Relaxed structures from a DFT study of interstitial O near the interface of SiO2 on the polar faces of 4H-SiC (model 3)

They can include metastable forms and reference structures, such as a clean host or a free molecule. Learned potentials proposed many of the starting structures, and made any amorphous part.

A periodic cell (C91H8O63Si119, charge -1, net moment 1 μB), relaxed in r2SCAN:
281
Lattice="11.0972 0 0 -0.4268 11.089 0 -0.2774 0.1456 26.3739" pbc="T T T"
C 8.038 0.792 0.643
C 7.141 3.762 0.649
C 4.13 4.497 0.578
C 3.279 7.486 0.562
C 5.516 9.647 0.643
C 0.043 0.054 0.722
C 5.036 1.53 0.664
C 1.964 2.186 0.724
C 10.133 3.012 0.703
C 1.158 5.22 0.71
C 6.318 6.708 0.722
C 9.302 5.961 0.755
C 0.335 8.173 0.756
C 8.515 8.986 0.79
C 2.421 10.412 0.81
Si 3.722 2.752 1.211
Si 2.868 5.738 1.239
Si 9.777 1.265 1.256
Si 6.742 2.028 1.289
Si 0.729 3.498 1.312
Si 8.854 4.241 1.301
Si 5.858 4.981 1.277
Si -0.103 6.454 1.334
Si 8.037 7.2 1.308
Si 5.02 7.942 1.272
Si 2.031 8.66 1.345
Si 7.18 10.189 1.342
Si 4.195 10.89 1.251
Si 10.234 9.445 1.383
Si 1.632 0.546 1.596
C 3.729 2.759 3.135
C 2.886 5.727 3.142
C 9.735 1.277 3.179
C 6.732 2.022 3.176
C 0.748 3.497 3.201
C 8.858 4.235 3.193
C 5.868 4.976 3.157
C -0.098 6.456 3.211
C 8.027 7.211 3.188
C 5.019 7.942 3.159
C 2.04 8.666 3.223
C 7.172 10.171 3.205
C 4.175 10.895 3.158
C 10.179 9.424 3.255
C 1.62 0.546 3.383
Si 6.304 0.297 3.828
Si 8.443 2.509 3.823
Si 5.44 3.257 3.801
Si 2.461 3.995 3.803
Si 10.569 4.736 3.842
Si 7.58 5.475 3.816
Si 4.591 6.209 3.792
Si 1.606 6.941 3.836
Si 6.744 8.436 3.804
Si 3.746 9.177 3.82
Si 3.35 1.048 3.866
Si 0.317 1.793 3.891
Si 9.732 7.693 3.857
Si 0.769 9.888 3.923
Si 8.885 10.653 3.855
C 6.304 0.293 5.724
C 8.438 2.511 5.722
C 5.445 3.255 5.703
C 2.465 3.993 5.693
C 10.574 4.736 5.739
C 7.581 5.475 5.716
C 4.603 6.205 5.668
C 1.592 6.941 5.71
C 9.726 7.691 5.749
C 6.756 8.435 5.671
C 3.749 9.19 5.695
C 8.876 10.649 5.746
C 3.334 1.044 5.755
C 0.325 1.786 5.771
C 0.765 9.899 5.784
Si 6.723 2.02 6.342
Si 8.865 4.243 6.349
Si 5.863 4.987 6.334
Si 2.891 5.737 6.327
Si 5.037 7.942 6.27
Si 1.616 0.543 6.393
Si 9.718 1.283 6.375
Si 3.739 2.776 6.358
Si 0.766 3.515 6.373
Si -0.09 6.462 6.376
Si 8.012 7.204 6.35
Si 2.064 8.645 6.371
Si 10.154 9.412 6.398
Si 7.162 10.143 6.351
Si 4.173 10.887 6.367
C 5.129 7.965 8.093
C 6.716 2.018 8.229
C 3.734 2.768 8.248
C 8.867 4.247 8.235
C 5.853 4.991 8.233
C 2.864 5.667 8.198
C 8.024 7.198 8.242
C 1.997 8.699 8.249
C 7.161 10.146 8.246
C 1.607 0.551 8.293
C 9.716 1.278 8.254
C 0.757 3.511 8.269
C -0.083 6.472 8.28
C 10.142 9.415 8.294
C 4.159 10.877 8.262
Si 3.359 7.446 8.414
Si 7.145 3.758 8.835
Si 10.991 0.05 8.923
Si 8.006 0.779 8.855
Si 4.996 1.525 8.868
Si 2.038 2.28 8.912
Si 10.144 3.002 8.869
Si 4.133 4.497 8.889
Si 1.196 5.237 8.91
Si 9.303 5.981 8.878
Si 6.303 6.733 8.855
Si 0.34 8.201 8.944
Si 8.439 8.913 8.91
Si 5.451 9.632 8.866
Si 2.447 10.378 8.919
O 3.797 7.507 9.996
C 7.988 0.762 10.735
C 7.145 3.756 10.706
C 10.972 0.061 10.842
C 4.98 1.524 10.763
C 2.034 2.278 10.834
C 10.134 2.988 10.756
C 4.121 4.499 10.804
C 1.167 5.23 10.831
C 9.307 5.984 10.774
C 6.299 6.724 10.766
C 8.439 8.904 10.837
C 5.425 9.627 10.784
C 2.442 10.381 10.832
C 0.317 8.213 10.884
Si 6.708 2.018 11.285
Si 8.868 4.247 11.314
Si 5.856 4.995 11.319
C 3.227 7.406 11.304
Si 1.595 0.548 11.448
Si 9.653 1.288 11.422
Si 0.725 3.504 11.42
Si 8.008 7.16 11.448
Si 7.135 10.128 11.397
Si 4.16 10.871 11.403
Si 3.748 2.773 11.475
Si -0.094 6.478 11.471
Si 5.013 7.913 11.494
Si 10.127 9.437 11.518
Si 2.826 5.631 11.62
Si 1.979 8.726 11.622
C 6.707 1.999 13.1
C 8.902 4.258 13.144
C 5.845 4.991 13.145
C 1.593 0.582 13.342
C 0.704 3.515 13.315
C 7.138 10.116 13.283
C 4.182 10.877 13.301
C 9.605 1.304 13.351
C -0.065 6.489 13.401
C 8.029 7.114 13.393
C 5.078 7.897 13.383
C 3.781 2.773 13.477
C 2.054 8.738 13.545
C 10.14 9.466 13.497
C 2.853 5.645 13.562
Si 6.315 0.336 13.784
Si 3.348 1.015 13.938
Si 0.227 1.792 13.851
Si 8.277 2.655 13.862
Si 5.64 3.3 13.903
Si 10.511 4.763 13.897
Si 7.531 5.268 13.895
Si 4.645 6.148 13.923
Si 6.766 8.365 13.917
Si 9.715 7.685 14.033
Si 3.866 9.163 14.03
Si 8.769 10.675 14.009
Si 2.376 3.893 14.107
Si 1.63 6.989 14.103
Si 0.776 10.002 14.123
C 7.163 3.726 15.12
O 6.426 0.56 15.405
O 0.068 1.838 15.468
O 10.239 4.849 15.539
O 4.902 5.941 15.533
H 9.714 7.656 15.518
O 3.385 0.834 15.568
O 6.771 8.301 15.552
O 2.017 3.603 15.736
O 1.712 7.171 15.748
O 4.244 9.16 15.669
O 8.453 10.719 15.651
O 0.947 10.262 15.773
H 7.171 3.717 16.206
Si 5.581 8.771 16.548
Si 7.102 11.134 16.467
Si 2.362 0.168 16.627
Si 0.963 2.617 16.555
Si 10.513 4.87 17.127
Si 4.744 6.068 17.12
Si 1.861 6.722 17.289
O 6.307 9.995 17.333
O 1.663 1.433 17.389
O 7.888 1.252 17.466
O -0.077 3.385 17.532
O 3.209 5.889 17.537
O 0.632 5.78 17.606
O 5.247 7.552 17.562
O 5.541 4.88 17.849
O 2.706 10.526 17.833
O 9.317 5.519 18.016
O 1.814 7.837 18.46
Si 7.602 1.677 18.974
O 7.053 3.194 19.077
Si 5.731 4.106 19.248
Si 9.616 6.27 19.448
O 10.488 7.655 19.448
Si 2.574 10.526 19.442
O 4.471 3.165 19.639
O 6.528 0.686 19.697
Si 0.892 8.219 19.746
O 9.004 1.593 19.782
O 3.831 9.614 19.927
O 1.15 9.829 19.864
O 8.161 6.659 20.015
O 3.067 0.931 20.084
O 10.411 5.165 20.348
O 5.96 5.214 20.403
O 5.88 7.874 20.517
Si 3.851 2.174 20.773
Si 6.764 6.556 20.808
Si 4.773 8.932 21.047
O 1.331 7.621 21.197
Si 6.282 0.598 21.309
Si 9.06 1.683 21.389
O 5.034 1.545 21.689
O 2.92 3.044 21.758
O 9.41 3.184 21.829
Si 10.353 4.49 21.814
O 5.577 10.157 21.76
O 10.143 0.657 21.991
O 7.614 1.222 21.986
O 3.805 8.119 22.043
O 2.784 5.694 22.082
Si 2.459 7.27 22.305
O 0.691 4.133 22.438
O 7.113 6.416 22.385
Si 2.293 4.25 22.624
O 9.648 5.57 22.765
O 8.747 9.635 23.231
Si 8.266 6.007 23.432
Si 9.511 11.054 23.431
O 2.011 7.593 23.862
O -0.117 11.013 24.095
O 2.71 4.189 24.2
O 8.686 7.286 24.305
O 9.039 0.836 24.441
Si 8.064 8.746 24.402
O 7.779 4.908 24.478
O 6.458 8.618 24.489
O 7.148 2.43 24.631
O 5.288 4.136 24.579
O 5.972 11.103 24.635
O 4.083 6.406 24.727
O 3.969 9.109 24.657
Si 3.177 7.732 25.042
Si 3.927 4.825 25.093
Si 7.6 0.994 25.17
Si 6.764 3.874 25.177
Si 5.394 9.675 25.168
Si 0.829 0.392 25.545
O 1.367 1.968 25.674
O 8.54 9.456 25.763
O 1.754 10.55 25.757
H 4.77 1.665 25.939
H 9.886 3.18 25.978
H 0.826 5.354 25.985
H 9.062 6.107 26.042
H 6.058 6.85 26.001
H 0.054 8.333 26.033

A periodic cell (C91H8O63Si119, charge -1, net moment 1 μB), relaxed in r2SCAN:
281
Lattice="11.0972 0 0 -0.4268 11.089 0 -0.2774 0.1456 26.3739" pbc="T T T"
C 8.037 0.79 0.644
C 7.138 3.76 0.645
C 4.132 4.497 0.572
C 3.282 7.488 0.56
C 5.518 9.649 0.646
C 0.045 0.056 0.716
C 5.038 1.523 0.664
C 1.965 2.187 0.714
C 10.133 3.013 0.691
C 1.159 5.224 0.703
C 6.317 6.71 0.724
C 9.3 5.967 0.759
C 0.338 8.178 0.754
C 8.515 8.989 0.795
C 2.424 10.414 0.806
Si 3.725 2.75 1.2
Si 2.87 5.74 1.234
Si 9.777 1.266 1.25
Si 6.742 2.027 1.288
Si 0.73 3.499 1.299
Si 8.851 4.242 1.289
Si 5.858 4.981 1.275
Si -0.101 6.459 1.332
Si 8.033 7.205 1.313
Si 5.021 7.946 1.273
Si 2.034 8.665 1.341
Si 4.196 10.886 1.259
Si 10.237 9.451 1.381
Si 7.18 10.188 1.351
Si 1.633 0.547 1.591
C 3.732 2.756 3.12
C 2.893 5.732 3.135
C 9.732 1.277 3.17
C 6.731 2.021 3.175
C 0.749 3.497 3.185
C 8.853 4.234 3.175
C 5.869 4.977 3.155
C -0.097 6.462 3.208
C 8.016 7.218 3.194
C 5.017 7.95 3.16
C 2.045 8.674 3.219
C 7.17 10.166 3.219
C 4.175 10.889 3.173
C 10.182 9.432 3.252
C 1.621 0.544 3.378
Si 6.304 0.299 3.833
Si 8.443 2.511 3.817
Si 5.439 3.257 3.796
Si 2.466 3.994 3.783
Si 10.562 4.734 3.82
Si 7.583 5.475 3.812
Si 4.602 6.22 3.784
Si 1.613 6.953 3.826
Si 9.725 7.702 3.847
Si 6.728 8.434 3.828
Si 3.745 9.169 3.838
Si 3.348 1.05 3.864
Si 0.315 1.791 3.879
Si 0.773 9.887 3.924
Si 8.885 10.655 3.856
C 6.301 0.295 5.727
C 0.323 1.787 5.748
C 8.438 2.511 5.717
C 5.445 3.257 5.699
C 2.48 3.987 5.665
C 10.553 4.733 5.695
C 7.583 5.475 5.711
C 4.619 6.226 5.654
C 1.617 6.968 5.698
C 9.715 7.702 5.722
C 6.726 8.432 5.722
C 3.741 9.172 5.736
C 8.873 10.65 5.748
C 3.332 1.044 5.752
C 0.765 9.901 5.799
Si 6.725 2.024 6.34
Si 3.739 2.778 6.349
Si 0.766 3.539 6.342
Si 8.868 4.244 6.34
Si 5.869 4.99 6.328
Si 2.909 5.725 6.267
Si -0.088 6.453 6.328
Si 1.609 0.557 6.391
Si 9.722 1.29 6.37
Si 8.015 7.201 6.351
Si 5.017 7.932 6.352
Si 2.04 8.66 6.394
Si 10.146 9.409 6.397
Si 7.16 10.149 6.36
Si 4.17 10.891 6.373
C 2.993 5.748 8.089
C 6.717 2.02 8.226
C 3.725 2.778 8.244
C 0.749 3.46 8.221
C 8.878 4.247 8.235
C 5.872 4.983 8.223
C -0.144 6.508 8.191
C 8.009 7.201 8.242
C 5.011 7.938 8.248
C 1.607 0.547 8.291
C 9.714 1.282 8.252
C 2.031 8.654 8.298
C 10.147 9.417 8.296
C 7.157 10.141 8.251
C 4.158 10.89 8.259
Si 1.213 5.25 8.404
Si 7.159 3.758 8.828
Si 10.988 0.056 8.92
Si 8.007 0.783 8.853
Si 4.993 1.541 8.866
Si 2.024 2.288 8.915
Si 10.161 3.004 8.872
Si 4.14 4.513 8.866
Si 9.311 5.986 8.872
Si 6.303 6.713 8.858
Si 3.308 7.4 8.909
Si 0.317 8.164 8.941
Si 8.445 8.911 8.91
Si 5.442 9.654 8.875
Si 2.45 10.387 8.911
O 1.591 5.51 9.963
C 7.994 0.772 10.733
C 7.153 3.761 10.701
C 6.308 6.717 10.749
C 10.974 0.06 10.845
C 4.98 1.539 10.757
C 2.026 2.295 10.841
C 10.143 2.993 10.768
C 4.117 4.505 10.797
C 9.315 5.989 10.781
C 8.446 8.906 10.835
C 5.434 9.65 10.769
C 2.442 10.397 10.816
C 3.298 7.416 10.862
C 0.325 8.186 10.889
Si 6.711 2.027 11.279
Si 8.876 4.252 11.32
Si 5.857 4.989 11.313
C 1.135 5.24 11.264
Si 1.596 0.555 11.445
Si 9.659 1.291 11.428
Si 8.01 7.162 11.441
Si 5.015 7.919 11.403
Si 7.145 10.141 11.384
Si 4.159 10.891 11.388
Si 3.743 2.79 11.472
Si 0.711 3.465 11.525
Si 2.044 8.679 11.501
Si 10.14 9.432 11.521
Si 2.895 5.711 11.635
Si -0.154 6.516 11.619
C 6.708 2.007 13.093
C 5.85 4.994 13.137
C 8.904 4.265 13.152
C 1.595 0.587 13.34
C 5.028 7.893 13.287
C 7.132 10.123 13.265
C 4.18 10.888 13.279
C 9.605 1.308 13.367
C 0.693 3.498 13.401
C 8.013 7.122 13.387
C 3.781 2.786 13.474
C -0.103 6.518 13.524
C 2.073 8.72 13.453
C 10.14 9.467 13.503
C 2.903 5.692 13.605
Si 6.312 0.344 13.768
Si 3.35 1.025 13.929
Si 0.226 1.777 13.902
Si 8.274 2.66 13.867
Si 5.639 3.305 13.899
Si 7.528 5.271 13.896
Si 4.665 6.156 13.933
Si 6.731 8.373 13.859
Si 10.496 4.758 13.952
Si 3.847 9.168 13.975
Si 8.766 10.674 14.006
Si 2.39 3.91 14.122
Si 1.644 7.013 14.116
Si 9.673 7.713 14.098
Si 0.797 9.99 14.082
C 7.156 3.728 15.12
O 6.424 0.569 15.389
O 0.081 1.799 15.521
O 5.006 5.981 15.531
O 6.701 8.31 15.492
O 3.409 0.841 15.557
O 10.186 4.789 15.584
H 9.586 7.736 15.581
O 4.21 9.157 15.616
O 8.44 10.703 15.646
O 1.006 10.231 15.734
O 2.044 3.594 15.755
O 1.732 7.259 15.752
H 7.165 3.722 16.205
Si 5.538 8.784 16.514
Si 7.09 11.132 16.453
Si 2.399 0.145 16.608
Si 1 2.599 16.578
Si 4.76 6.086 17.11
Si 10.526 4.846 17.155
Si 1.876 6.739 17.27
O 6.279 9.995 17.303
O 1.705 1.402 17.393
O 7.887 1.238 17.462
O 3.214 5.874 17.464
O -0.012 3.382 17.573
O 0.631 5.809 17.551
O 5.212 7.586 17.555
O 2.742 10.498 17.815
O 5.553 4.915 17.869
O 9.337 5.484 18.06
O 1.853 7.807 18.485
Si 7.601 1.671 18.968
O 7.052 3.188 19.058
Si 5.741 4.112 19.252
O 10.509 7.651 19.442
Si 2.594 10.519 19.425
Si 9.637 6.265 19.471
O 4.478 3.174 19.638
O 6.529 0.68 19.693
Si 0.912 8.215 19.747
O 9.002 1.594 19.778
O 1.165 9.827 19.84
O 3.842 9.607 19.93
O 8.184 6.661 20.038
O 3.084 0.928 20.059
O 5.989 5.201 20.42
O 10.447 5.175 20.376
O 5.892 7.864 20.52
Si 3.857 2.172 20.763
Si 6.782 6.551 20.822
Si 4.784 8.922 21.049
O 1.336 7.637 21.209
Si 6.284 0.593 21.306
Si 9.059 1.684 21.385
O 5.034 1.539 21.682
O 2.921 3.038 21.748
O 9.408 3.186 21.825
Si 10.363 4.483 21.833
O 5.586 10.151 21.76
O 10.141 0.657 21.989
O 7.614 1.223 21.982
O 3.818 8.105 22.044
O 2.772 5.689 22.079
Si 2.464 7.267 22.309
O 7.125 6.419 22.4
O 0.694 4.108 22.459
Si 2.297 4.24 22.624
O 9.66 5.563 22.784
O 8.747 9.635 23.233
Si 8.277 6.006 23.445
Si 9.511 11.054 23.43
O 2.016 7.593 23.864
O -0.115 11.011 24.09
O 2.721 4.182 24.197
O 8.695 7.288 24.315
O 9.04 0.837 24.441
Si 8.066 8.746 24.407
O 7.788 4.906 24.488
O 6.46 8.614 24.492
O 7.148 2.427 24.631
O 5.295 4.141 24.57
O 5.976 11.1 24.632
O 4.087 6.407 24.724
O 3.973 9.111 24.657
Si 3.182 7.733 25.042
Si 3.934 4.825 25.089
Si 7.602 0.992 25.17
Si 6.766 3.872 25.176
Si 5.397 9.675 25.17
Si 0.832 0.394 25.539
O 1.367 1.969 25.664
O 8.534 9.462 25.768
O 1.761 10.557 25.752
H 4.775 1.644 25.939
H 9.885 3.176 25.967
H 0.829 5.364 25.978
H 9.058 6.125 26.046
H 6.056 6.854 26.003
H 0.058 8.34 26.03

A periodic cell (C91H8O63Si119, charge -2), relaxed in r2SCAN:
281
Lattice="11.0972 0 0 -0.4268 11.089 0 -0.2774 0.1456 26.3739" pbc="T T T"
C 8.03 0.792 0.648
C 7.138 3.764 0.646
C 4.126 4.501 0.575
C 3.272 7.489 0.561
C 5.51 9.648 0.643
C 0.035 0.058 0.717
C 5.031 1.535 0.659
C 1.958 2.192 0.718
C 10.127 3.015 0.704
C 1.152 5.224 0.706
C 6.312 6.711 0.723
C 0.328 8.178 0.749
C 9.29 5.967 0.757
C 8.505 8.989 0.794
C 2.416 10.416 0.801
Si 3.717 2.756 1.213
Si 2.862 5.74 1.244
Si 4.189 10.896 1.248
Si 9.771 1.268 1.262
Si 6.735 2.031 1.295
Si 0.724 3.503 1.315
Si 8.849 4.245 1.308
Si 5.855 4.983 1.279
Si -0.113 6.459 1.331
Si 8.026 7.205 1.323
Si 5.015 7.943 1.28
Si 2.023 8.666 1.346
Si 10.225 9.448 1.382
Si 7.171 10.186 1.356
Si 1.628 0.553 1.591
C 3.724 2.764 3.133
C 2.884 5.731 3.138
C 4.17 10.901 3.148
C 9.728 1.278 3.179
C 6.727 2.025 3.177
C 0.744 3.504 3.2
C 8.853 4.238 3.195
C 5.864 4.977 3.153
C -0.109 6.461 3.201
C 8.014 7.217 3.202
C 5.011 7.944 3.159
C 2.033 8.674 3.216
C 10.166 9.427 3.246
C 7.16 10.167 3.217
C 1.615 0.556 3.371
Si 6.295 0.299 3.834
Si 8.438 2.512 3.827
Si 5.436 3.261 3.805
Si 2.458 4.002 3.813
Si 10.566 4.743 3.844
Si 7.573 5.477 3.825
Si 4.59 6.212 3.802
Si 1.599 6.944 3.832
Si 6.721 8.432 3.842
Si 3.745 9.182 3.822
Si 3.345 1.051 3.866
Si 0.312 1.8 3.893
Si 9.725 7.697 3.862
Si 0.755 9.899 3.91
Si 8.875 10.653 3.861
C 6.299 0.296 5.725
C 8.437 2.515 5.723
C 5.446 3.255 5.705
C 2.467 4.008 5.695
C 10.575 4.744 5.738
C 7.583 5.474 5.72
C 4.616 6.19 5.665
C 1.581 6.946 5.689
C 6.708 8.423 5.716
C 3.745 9.209 5.681
C 8.862 10.649 5.749
C 3.33 1.05 5.752
C 0.32 1.795 5.769
C 9.717 7.695 5.752
C 0.744 9.918 5.752
Si 6.722 2.02 6.345
Si 5.867 4.987 6.335
Si 2.062 8.654 6.328
Si 1.609 0.548 6.386
Si 9.715 1.284 6.374
Si 3.734 2.784 6.357
Si 0.773 3.527 6.373
Si 8.87 4.248 6.352
Si 2.908 5.788 6.351
Si -0.085 6.471 6.375
Si 7.998 7.209 6.358
Si 4.93 7.912 6.368
Si 10.151 9.418 6.394
Si 7.144 10.135 6.36
Si 4.169 10.889 6.366
C 1.938 8.78 8.139
C 6.724 2.018 8.233
C 3.745 2.759 8.247
C 8.877 4.249 8.239
C 5.867 4.986 8.238
C 2.884 5.636 8.208
C 8.027 7.194 8.248
C 5.087 7.943 8.238
C 1.605 0.571 8.288
C 9.719 1.28 8.255
C 0.762 3.52 8.27
C -0.064 6.481 8.283
C 10.131 9.421 8.292
C 7.153 10.144 8.253
C 4.162 10.875 8.264
Si 3.279 7.463 8.352
Si 7.158 3.756 8.835
Si 10.998 0.05 8.916
Si 8.011 0.777 8.851
Si 5.002 1.519 8.864
Si 2.045 2.29 8.903
Si 10.156 3.005 8.864
Si 4.142 4.488 8.887
Si 1.223 5.241 8.914
Si 9.321 5.986 8.874
Si 6.312 6.723 8.873
Si 0.361 8.227 8.931
Si 8.437 8.913 8.904
Si 5.45 9.631 8.886
Si 2.435 10.38 8.897
O 2.84 7.649 9.956
C 8.006 0.763 10.736
C 7.168 3.749 10.711
C -0.11 0.059 10.843
C 4.999 1.514 10.764
C 2.05 2.274 10.835
C 10.158 2.991 10.758
C 4.151 4.474 10.807
C 1.204 5.241 10.842
C 9.336 5.981 10.775
C 6.33 6.704 10.771
C 8.458 8.901 10.839
C 5.442 9.631 10.79
C 2.457 10.374 10.83
C 0.35 8.217 10.895
Si 6.725 2.013 11.284
Si 8.89 4.246 11.313
Si 5.877 4.978 11.323
C 3.327 7.389 11.256
Si 1.611 0.54 11.444
Si 9.674 1.288 11.417
Si 0.752 3.511 11.419
Si 8.037 7.153 11.44
Si 7.157 10.129 11.391
Si 4.167 10.868 11.401
Si 3.766 2.759 11.47
Si -0.063 6.484 11.467
Si 5.08 7.914 11.486
Si 10.153 9.434 11.518
Si 2.88 5.623 11.617
Si 2.041 8.701 11.619
C 6.721 1.994 13.103
C 8.917 4.256 13.147
C 5.859 4.984 13.152
C 1.601 0.582 13.346
C 0.718 3.514 13.319
C 7.143 10.112 13.281
C 4.189 10.875 13.305
C 9.617 1.301 13.352
C -0.051 6.492 13.405
C 8.038 7.11 13.389
C 5.059 7.884 13.365
C 3.794 2.767 13.484
C 10.147 9.467 13.503
C 2.87 5.641 13.567
C 2.057 8.75 13.566
Si 6.322 0.332 13.78
Si 0.239 1.791 13.849
Si 3.355 1.012 13.939
Si 8.293 2.651 13.862
Si 5.652 3.292 13.907
Si 10.528 4.765 13.894
Si 7.546 5.264 13.896
Si 4.652 6.134 13.921
Si 6.766 8.358 13.897
Si 9.725 7.686 14.032
Si 3.858 9.165 14.028
Si 8.779 10.671 14.004
Si 2.39 3.891 14.106
Si 1.644 6.993 14.1
Si 0.781 10.003 14.128
C 7.178 3.72 15.124
O 6.429 0.552 15.407
O 0.079 1.839 15.47
O 10.258 4.853 15.542
O 4.91 5.95 15.536
H 9.716 7.653 15.518
O 6.762 8.287 15.533
O 3.389 0.831 15.574
O 2.029 3.605 15.743
O 4.25 9.15 15.669
O 8.46 10.716 15.651
O 1.719 7.155 15.754
O 0.936 10.272 15.786
H 7.19 3.711 16.209
Si 5.587 8.764 16.541
Si 7.109 11.128 16.46
Si 2.362 0.17 16.627
Si 0.973 2.619 16.554
Si 10.525 4.869 17.126
Si 4.752 6.069 17.12
Si 1.869 6.716 17.292
O 6.323 9.982 17.328
O 1.671 1.438 17.397
O 7.89 1.243 17.469
O -0.069 3.383 17.535
O 0.643 5.774 17.626
O 3.221 5.892 17.552
O 5.263 7.55 17.567
O 5.548 4.875 17.846
O 2.707 10.527 17.835
O 9.325 5.519 18.014
O 1.818 7.837 18.462
Si 7.603 1.672 18.973
O 7.056 3.189 19.079
Si 5.733 4.103 19.244
Si 9.62 6.268 19.444
O 10.489 7.656 19.45
Si 2.575 10.525 19.441
O 4.474 3.161 19.635
O 6.526 0.684 19.697
Si 0.896 8.217 19.746
O 9.003 1.59 19.784
O 3.833 9.614 19.928
O 1.151 9.827 19.866
O 8.163 6.655 20.011
O 3.065 0.929 20.085
O 10.414 5.163 20.347
O 5.96 5.212 20.398
O 5.883 7.873 20.52
Si 3.849 2.174 20.771
Si 6.767 6.552 20.807
Si 4.775 8.93 21.048
O 1.332 7.621 21.198
Si 6.28 0.599 21.31
Si 9.058 1.684 21.391
O 5.029 1.544 21.688
O 2.918 3.048 21.75
O 9.413 3.185 21.828
Si 10.355 4.492 21.815
O 5.579 10.157 21.759
O 10.133 0.652 21.993
O 7.608 1.232 21.984
O 3.806 8.117 22.04
O 2.783 5.695 22.078
Si 2.459 7.27 22.309
O 0.693 4.134 22.437
O 7.114 6.405 22.381
Si 2.296 4.252 22.625
O 9.651 5.576 22.76
O 8.736 9.634 23.231
Si 8.266 6.001 23.433
Si 9.5 11.052 23.438
O 2.006 7.597 23.86
O -0.126 11.016 24.093
O 2.716 4.186 24.196
O 8.675 7.285 24.301
O 9.025 0.84 24.437
Si 8.049 8.744 24.403
O 7.79 4.89 24.467
O 6.443 8.613 24.477
O 7.13 2.424 24.632
O 5.293 4.153 24.572
O 5.968 11.097 24.632
O 4.074 6.41 24.719
O 3.961 9.111 24.654
Si 3.17 7.736 25.049
Si 3.929 4.83 25.098
Si 7.59 0.992 25.179
Si 6.763 3.872 25.181
Si 5.386 9.673 25.173
Si 0.82 0.398 25.546
O 1.358 1.974 25.664
O 1.747 10.557 25.746
O 8.517 9.457 25.761
H 4.768 1.676 25.934
H 9.879 3.182 25.98
H 0.823 5.358 25.981
H 9.037 6.114 26.044
H 6.057 6.854 26.002
H 0.047 8.341 26.026
